Calculated properties

formula  method  remark  result
P21/c HfO2(11-1) on P42/mnm SnO2(110)  r2SCAN+rVV10 with HSE06 band edges  -  ΔEv (HfO2 relative to SnO2) 0.406 eV; ΔEc (HfO2 relative to SnO2) 3.22 eV
In0.25Ga0.75As0.125Sb0.875/AlAs1−xSbx (x = 0.875) interface, strained to GaSb (001)  HSE06 + SOC  -  ΔEc (AlAs0.125Sb0.875 relative to In0.25Ga0.75As0.125Sb0.875) 0.652 eV; ΔEv (In0.25Ga0.75As0.125Sb0.875 relative to AlAs0.125Sb0.875) 0.494 eV; theoretical band gap Eg of In0.25Ga0.75As0.125Sb0.875 0.361 eV; theoretical band gap Eg of AlAs0.125Sb0.875 1.51 eV
Y2C3(110)/GaAs(110) stack  r2SCAN+rVV10  -  d_min (film–substrate) 2.00 Å; interfacial dipole -1.37 eV
KTbS2(10-14) covered by MgO(100)  r2SCAN+rVV10 with HSE06 band edges  4f levels left out  ΔEv (MgO relative to KTbS2) -0.612 eV; ΔEc (MgO relative to KTbS2) 2.94 eV